ordered Si2.5Ge0.5P4 [Cc, #9] was studied in DFT (PBE), where its mean distance from the P site to its 3 nearest neighbours equals 2.285 Å.

Within DFT (PBEsol), LiPSe2 [Cc, #9] is found to have a mean distance from the P site to its 3 nearest neighbours of 2.325 Å.